According to G₀W₀@r²SCAN, Ba2PbHfO6 in R-3 (start: r²SCAN) has a smallest direct energy gap from single-shot GW with r²SCAN orbitals and eigenvalues of 4.21 eV and a lowest direct bandgap relative to the fundamental bandgap (one-shot GW from r2SCAN) of 0.01 eV.

At the G₀W₀@r²SCAN level, Ca2H3I in P-3m1 (start: r²SCAN) shows a smallest direct energy gap from single-shot GW with r²SCAN orbitals and eigenvalues of 4.34 eV and a lowest direct bandgap relative to the fundamental bandgap (one-shot GW from r2SCAN) of 0.92 eV.

According to G₀W₀@r²SCAN, Ba3Pb5S8 in R3m (start: r²SCAN) has a smallest direct energy gap from single-shot GW with r²SCAN orbitals and eigenvalues of 2.27 eV and a lowest direct bandgap relative to the fundamental bandgap (one-shot GW from r2SCAN) of 0.00 eV.

According to G₀W₀@r²SCAN, CdGe(PO4)2 in C2/m has a smallest direct energy gap from single-shot GW with r²SCAN orbitals and eigenvalues of 6.48 eV and a lowest direct bandgap relative to the fundamental bandgap (one-shot GW from r2SCAN) of 0.39 eV.

At the G₀W₀@r²SCAN level, Ba2AlSbO6 in Fm-3m shows a smallest direct energy gap from single-shot GW with r²SCAN orbitals and eigenvalues of 3.94 eV and a lowest direct bandgap relative to the fundamental bandgap (one-shot GW from r2SCAN) of 0.00 eV.

According to G₀W₀@r²SCAN, LiSbS2 in C2/m (start: r²SCAN) has a smallest direct energy gap from single-shot GW with r²SCAN orbitals and eigenvalues of 2.60 eV and a lowest direct bandgap relative to the fundamental bandgap (one-shot GW from r2SCAN) of 0.11 eV.

According to G₀W₀@r²SCAN, K2CdTe2 in Immm (start: r²SCAN) has a smallest direct energy gap from single-shot GW with r²SCAN orbitals and eigenvalues of 1.79 eV and a lowest direct bandgap relative to the fundamental bandgap (one-shot GW from r2SCAN) of 0.18 eV.

At the G₀W₀@r²SCAN level, moly disulfide in P-6m2 (start: r²SCAN) shows a smallest direct energy gap from single-shot GW with r²SCAN orbitals and eigenvalues of 2.11 eV and a lowest direct bandgap relative to the fundamental bandgap (one-shot GW from r2SCAN) of 0.38 eV.

According to G₀W₀@r²SCAN, trisodium niobate in Pmn21 has a smallest direct energy gap from single-shot GW with r²SCAN orbitals and eigenvalues of 6.91 eV and a lowest direct bandgap relative to the fundamental bandgap (one-shot GW from r2SCAN) of 0.07 eV.

At the G₀W₀@r²SCAN level, NaLiTe in P4/nmm (start: r²SCAN) shows a smallest direct energy gap from single-shot GW with r²SCAN orbitals and eigenvalues of 4.18 eV and a lowest direct bandgap relative to the fundamental bandgap (one-shot GW from r2SCAN) of 0.02 eV.

According to G₀W₀@r²SCAN, ScZr2O5Br in Pmn21 has a smallest direct energy gap from single-shot GW with r²SCAN orbitals and eigenvalues of 4.96 eV and a lowest direct bandgap relative to the fundamental bandgap (one-shot GW from r2SCAN) of 0.05 eV.

According to G₀W₀@r²SCAN, Ca2Ti3O8 in C2/m (start: r²SCAN) has a smallest direct energy gap from single-shot GW with r²SCAN orbitals and eigenvalues of 5.03 eV and a lowest direct bandgap relative to the fundamental bandgap (one-shot GW from r2SCAN) of 0.19 eV.

At the G₀W₀@r²SCAN level, Cd2SiS4 in I-42m (start: r²SCAN) shows a smallest direct energy gap from single-shot GW with r²SCAN orbitals and eigenvalues of 4.10 eV and a lowest direct bandgap relative to the fundamental bandgap (one-shot GW from r2SCAN) of 0.45 eV.

At the G₀W₀@r²SCAN level, scandium oxide bromide in Pmmn shows a smallest direct energy gap from single-shot GW with r²SCAN orbitals and eigenvalues of 6.34 eV and a lowest direct bandgap relative to the fundamental bandgap (one-shot GW from r2SCAN) of 0.03 eV.

According to G₀W₀@r²SCAN, SrBON in P21/c has a smallest direct energy gap from single-shot GW with r²SCAN orbitals and eigenvalues of 5.61 eV and a lowest direct bandgap relative to the fundamental bandgap (one-shot GW from r2SCAN) of 0.00 eV.

According to G₀W₀@r²SCAN, YAuCl6 in C2 has a smallest direct energy gap from single-shot GW with r²SCAN orbitals and eigenvalues of 3.44 eV and a lowest direct bandgap relative to the fundamental bandgap (one-shot GW from r2SCAN) of 0.00 eV.

According to G₀W₀@r²SCAN, YPS in Pnma has a smallest direct energy gap from single-shot GW with r²SCAN orbitals and eigenvalues of 0.99 eV and a lowest direct bandgap relative to the fundamental bandgap (one-shot GW from r2SCAN) of 0.04 eV.

At the G₀W₀@r²SCAN level, Na2BaOsH6 in F-43m shows a smallest direct energy gap from single-shot GW with r²SCAN orbitals and eigenvalues of 3.57 eV and a lowest direct bandgap relative to the fundamental bandgap (one-shot GW from r2SCAN) of 0.02 eV.

At the G₀W₀@r²SCAN level, germanium(II) telluride in I4mm (start: r²SCAN) shows a smallest direct energy gap from single-shot GW with r²SCAN orbitals and eigenvalues of 0.73 eV and a lowest direct bandgap relative to the fundamental bandgap (one-shot GW from r2SCAN) of 0.20 eV.

According to G₀W₀@r²SCAN, rubidium germanium triiodide in R3c (start: r²SCAN) has a smallest direct energy gap from single-shot GW with r²SCAN orbitals and eigenvalues of 1.71 eV and a lowest direct bandgap relative to the fundamental bandgap (one-shot GW from r2SCAN) of 0.00 eV.

According to G₀W₀@r²SCAN, RbAsH2 in Pc (start: r²SCAN) has a smallest direct energy gap from single-shot GW with r²SCAN orbitals and eigenvalues of 3.99 eV and a lowest direct bandgap relative to the fundamental bandgap (one-shot GW from r2SCAN) of 0.21 eV.

At the G₀W₀@r²SCAN level, La2Cd3Sn3O12 in P-1 (start: r²SCAN) shows a smallest direct energy gap from single-shot GW with r²SCAN orbitals and eigenvalues of 3.01 eV and a lowest direct bandgap relative to the fundamental bandgap (one-shot GW from r2SCAN) of 0.00 eV.

At the G₀W₀@r²SCAN level, magnesium indium telluride in I-42m (start: r²SCAN) shows a smallest direct energy gap from single-shot GW with r²SCAN orbitals and eigenvalues of 1.71 eV and a lowest direct bandgap relative to the fundamental bandgap (one-shot GW from r2SCAN) of 0.00 eV.

At the G₀W₀@r²SCAN level, Zn2GeSiAs4 in P2221 (start: r²SCAN) shows a smallest direct energy gap from single-shot GW with r²SCAN orbitals and eigenvalues of 1.57 eV and a lowest direct bandgap relative to the fundamental bandgap (one-shot GW from r2SCAN) of 0.00 eV.